DFT results

Ta2O5 (amorphous, 4.7 surface OH per nm²), Cl atom (in Cl4Ta; bonded to Ta; accepting an H bond from O; one of 4 alike) of the adsorbed product of the step O-H* + TaCl5 → O-TaCl4* + HCl, θ = 0.79 nm⁻² by r²SCAN on r²SCAN+rVV10 geometries (remark: one small patch, and a learned potential made the glass; the surface is metastable, as it has a lower form; the product may have lower forms) -> ground-state Bader charge of Cl -0.62 e, Bader charge of Cl with the core hole (hole charge included) 0.06 e, Bader electrons gained by the adsorbate upon core-hole creation (overestimates the charge transfer) 0.15, difference between the highest and lowest initial-state Cl 2p3/2 shifts of like atoms 0.18 eV
elemental ruthenium (P63/mmc), ordered alloy with Si substituting for 1 of 16 Ru atoms, cell formula Ru15Si, SG P-6m2, charge 0, tensile axis [0001], other σij = 0 by r²SCAN (remark: run without spin, though a magnetic state lies lower at the highest stress) -> transverse strain perpendicular to the loading direction and to [2-1-10] at 11.2% tensile strain -2.2 %, transverse strain perpendicular to the loading direction and to [2-1-10] at 12.5% tensile strain -2.4 %, transverse strain perpendicular to the loading direction and to [2-1-10] at 15% tensile strain -2.9 %
bare Si(001)-2×1, band of the scissor of SbH2 bonded to Si (one mode per cell) at the reacting site after the step SbH3(g) → SbH2* + H* (at the two atoms of one dimer (bare Si and bare Si)), computational cell 2.4 nm² in area by GGA-PBEsol (remark: not checked against measurements; the product may have lower forms) -> IIR per cell (E ⊥ surface) 0.1 km/mol
Pb2ZrTiO6 (R3m), Ag on Zr's site by HSE (remark: less sure for a partly filled d or f shell; the host's gap is unsure) -> (3+/1-) transition level above the valence band 0.67 eV, (3+/1-) transition level below the conduction band 3.24 eV, (1-/2-) double acceptor level above the valence band 0.71 eV, (1-/2-) double acceptor level below the conduction band 3.21 eV, (2-/3-) triple acceptor level above the valence band 1.01 eV, (2-/3-) triple acceptor level below the conduction band 2.91 eV
Ta2C (P-3m1), V migration by the vacancy mechanism, on Ta's site, paired with a vacancy of Ta by optB86b-vdW on r²SCAN geometries (remark: the same calculation in r2SCAN missed its lab check) -> Q at fixed vacancy concentration 3.02 eV
elementary step *Si3H8 → *SiH3SiHSiH3 + *H on Si-terminated C54-TiSi2(111) in the presence of 3.7 preadsorbed N(CH3)2 per nm², slab area 1.36 × 10⁻¹⁴ cm² per cell by harmonic transition-state theory on RPBE//rev-vdW-DF2 (remark: the surface itself rearranges; the layer rearranges into a higher form than its reference, and a lower one may exist) -> log10 of the reverse rate coefficient in s⁻¹ per surface site at 300 °C, for unit coverages of the reacting species 9.0
the reaction Al(N(CH3)2)Cl* → AlCl* + N(CH3)2* on Al/Cu-terminated η2-CuAl(001) (axes b < c < a) by harmonic transition-state theory on RPBE//rev-vdW-DF2 -> log10 k_fwd (s⁻¹) at 200 °C 3.1, log10 k_fwd (s⁻¹) at 300 °C 5.0, log10 k_fwd (s⁻¹) at 400 °C 6.4, log10 of the reverse rate coefficient in s⁻¹ per surface site at 300 °C, for unit coverages of the reacting species 10.3
GdScO3 perovskite, (110)-oriented film under +2% biaxial strain, Pnma phase, pseudocubic axes with a ≤ b, single domain, constant strain, T = 0 K by r²SCAN+rVV10 with PBEsol's Born charges and ε∞ (remark: not checked against measurements) -> cross-plane relative permittivity εr from the D–E chord between ±1 MV/cm 24.0, induced polarization along the film normal at E = 1 MV/cm 2.03 μC/cm², stored energy density U (E = 1 MV/cm, out of plane) 1.02 J/cm³
amorphous oxide of Ga and Zn in the atomic ratio 2:1, O atom (neighbours Ga at 1.82 Å (which has 4 O), Zn at 1.87 Å (4 O), Zn at 2.02 Å (4 O); 3.33 Å from the defect) at an O vacancy holding one H (charge -1; as H on metal; the missing O was bonded to 3 Ga; nearest metals Ga at 1.2 Å, Ga at 1.8 Å, Ga at 2.8 Å, Ga at 2.9 Å and Zn at 3.5 Å) by r²SCAN ΔSCF (remark: not checked against measurements; a learned potential made the glass; metals trap two of the electrons; without the cell's charged background, about 0.2 eV higher per unit of positive charge) -> oxygen 1s core-level binding energy minus its mean value in the film without defects -0.76 eV
magnesium monoxide, defect pair of a F dopant on an O site and a B dopant on a Mg site (F_O–B_Mg), Q = -1, S = 1/2, point group ~Cs by DD-PBE0 on HSE06 geometries -> N↑ − N↓ summed over all B atoms 0.65 electrons, N↑ − N↓ summed over all F atoms 0.01 electrons, N↑ − N↓ summed over all Mg atoms 0.11 electrons, N↑ − N↓ summed over all O atoms 0.23 electrons
TaN (P-6m2), K migration by the vacancy mechanism, on Ta's site, paired with a vacancy of Ta by r²SCAN (remark: not checked against measurements; a structure wasn't relaxed in its final electronic state; activation energies built on it missed their lab check) -> activation energy for migration within the (001) plane 3.96 eV, upper bound on the 3D migration barrier 4.31 eV, highest saddle-point energy for solute jumps, relative to the most stable solute–vacancy pair 0.28 eV
2H-moly disulfide, Cr at an interstitial site (Cr_i) by HSE (remark: a lower state may be missing; a further charge may be stable; this method missed its lab check) -> maximum stable charge state 2 e, minimum stable charge q_min 0.00 e
solid Ti(C9H19O4Si2)2(OSiMe3)2 (C9H19O4Si2 has SMILES C[Si](C)(C)OC(=O)C=C([O-])O[Si](C)(C)C), molecular crystal, space group C2/c, 2 formula units per primitive cell, hypothetical packing copied from the Zr analogue by rev-vdW-DF2 (remark: this method missed its lab check on differences between like compounds; this functional's sublimation energies depend on the pseudopotentials) -> sublimation energy excluding zero-point and thermal contributions 135.5 kJ mol⁻¹, molar sublimation enthalpy Δ_subH_m(298 K) 131.5 kJ mol⁻¹, E(unrelaxed isolated molecule) − E(crystal per molecule) 162.8 kJ mol⁻¹, molecular relaxation energy (gas-phase minimum minus isolated molecule at its crystal geometry) -27.3 kJ mol⁻¹
β-ZrF4(-111), reaction ZrH* + F* + H2(g) → ZrH2* + HF(g) at a top Zr atom (originally bonded to 6 F), 1.80 nm² cell by r²SCAN+rVV10 (remark: not checked against measurements) -> ligand uptake energy (negative = exothermic) 2.12 eV
(-111)-oriented HfF4 surface, reaction Hf* + 4 F* + Hhfac(g) → Hf vacancy + HfF3(hfac)(g) + HF(g) at a top Hf atom (originally bonded to 6 F), periodic surface cell, 1.78 nm² in area by rev-vdW-DF2//r²SCAN+rVV10 (remark: r2SCAN+rVV10 missed its lab check on which materials etch) -> total reaction energy per atom removed 2.34 eV
bare AlN(10-10), Ga atom (in C4H10Ga; bonded to 2 C, and to 2 N and Al of the surface) of reacted GaEt3 (split into C4H10Ga (on Al and N) and C2H5 (on Al)), coverage 1.08 per nm² by r²SCAN+rVV10 (remark: other products may be lower) -> shortest Ga–C bond length 1.99 Å, longest Ga–C bond length 2.01 Å, minimum Ga–N bond distance to the substrate 2.06 Å, max. Ga-N bond length (adsorbate-substrate) 2.10 Å, Ga–Al bond length to the surface 2.58 Å, z − z(top heavy atom of the adsorbate-free surface) 1.6 Å
InGaZnO4 (amorphous, OH coverage 6.9 nm⁻²), reaction O-H* + O-TaCl4* → (O)2TaCl3* + HCl (later ligand exchange; following O-H* + TaCl5 → O-TaCl4* + HCl; the grafted Ta is bonded to one O and one OH of the surface), simulation box cross-sectional area: 1.16 nm2 by r²SCAN+rVV10 (remark: one patch of a glass that a learned potential made) -> ZPE correction to Ea -0.15 eV, zero-point correction to the reaction energy to the separated products -0.15 eV
SiH2Cl2* → SiHCl2* + H* on Ru/Si-terminated CsCl-type RuSi(110) with 14.4 Si/nm² preadsorbed, slab area 0.97 × 10⁻¹⁴ cm² per cell by r²SCAN+rVV10//rev-vdW-DF2 (remark: the same calculation in rev-vdW-DF2 missed its lab check on clean surfaces' barriers) -> energy barrier for the surface reaction from the adsorbed initial state 0.83 eV, saddle-point energy with respect to the gaseous reactant 0.45 eV
3C-SiC (F-43m), B on C's site next to P on Si's site, 3C polytype, charge +1, spin 1/2, about Cs symmetry, nucleus: Si with 3 C at 1.89 Å and 1 B at 1.95 Å, 1.95 Å from the atom with the most spin by DD-PBE0 on HSE06 geometries (remark: probably depends on the cell's size; the isotropic part lacks core polarization) -> ²⁹Si a_iso 17.4 MHz, anisotropic part b of the silicon-29 hyperfine interaction (where A∥ = a + 2b) 0.51 MHz
monoclinic HfO2 (P21/c), C on O's site next to Ca on Hf's site, charge -1, spin 1/2, on the O site with 3 Hf at a mean 2.08 Å, about C1 symmetry, nucleus: O with 3 Hf at 2.05 to 2.09 Å, 2.76 Å from the atom with the most spin by r²SCAN on HSE06 geometries (remark: in a test radical the isotropic part was over 25% off the all-electron value) -> ¹⁷O A_iso -13.9 MHz, ¹⁷O dipolar hyperfine coupling T (A∥ = a_iso + 2T) -4.93 MHz
Sr+Si co-substituted AlN in the zinc blende structure (cation site fractions: Sr 4.17%, Si 4.17%), fully relaxed, single Al44Sr2Si2N48 SQS by LDA (remark: not checked against measurements) -> lattice constant a 4.378 Å
bare bixbyite Y2O3(111), O atom (bonded to H and C, and to Y of the surface) of intact adsorbed HCOOH, coverage 0.52 per nm² by PBEsol ΔSCF on r²SCAN+rVV10 geometries (remark: its lab check passed, but had no case like this; at best metastable, as a reacted form is lower) -> O 1s binding energy (referenced to the vacuum level of the adsorbate-free surface, calibrated to one measured line) 537.44 eV, ΔBE(O 1s) vs. the substrate peak 3.39 eV
alpha-quartz silicon(IV) oxide (P3221), defect pair of a S dopant on an O site and a F dopant on an O site (S_O–F_O), net magnetization 1 μB (q = 0), 0 μB (q = -1), metastable geometry for q = 0 by HSE (remark: it has rearranged away from the named sites; one charge is never the lowest (negative U)) -> (0/1-) acceptor level above the valence band 4.35 eV, (0/1-) acceptor level below the conduction band 3.48 eV
fluorinated w-ZnO(10-10), 11.9 F nm⁻², surface Zn atom (bonded to 2 F and 2 O, and to Br of the adsorbate; 2.6 Å below the adsorbate-free surface's top heavy atom) beside reacted HBr (split into Br (on Zn) and H (on O)), θ = 0.75 nm⁻² by r²SCAN ΔSCF on r²SCAN+rVV10 geometries (remark: its lab check passed, but had no case like this; the surface is metastable, as it has a lower form; its calibration, in a metal, may not carry over; other products may be lower) -> Zn 2p3/2 binding energy (referenced to the vacuum level of the adsorbate-free surface, calibrated to one measured line) 1028.53 eV